Q: What does DD-r2SCAN give for the K_i defect in α-quartz SiO2 (N↑ − N↓ equivalent to 1 μB at q = 0 and 0 μB at q = -1, higher-lying local minimum at q = -1) (remark: one charge is never the lowest (negative U); such barriers missed their lab check, and real ones can be far lower)?
A: The classical electron capture barrier at charge 0 from the configuration coordinate diagram is 0.01 eV and the Marcus barrier for conduction-band electron capture by the 0 charge state is 0.02 eV.

Task: estimate the r2SCAN meta-GGA result for the S_O defect in m-HfO2 (3-fold Hf-coordinated O site, mean distance 2.08 Å, total magnetic moment 0 μB for q = +6 and 1 μB for q = +5, metastable configuration for q = +5) (remark: it has rearranged away from the named sites; the same atoms are lower as another defect; one charge is never the lowest (negative U); an unsure charge correction; the carrier changes its orbital on the way; from an extrapolated curve; such barriers missed their lab check, and real ones can be far lower).
Answer: classical electron capture barrier at charge +6 from the configuration coordinate diagram 0.25 eV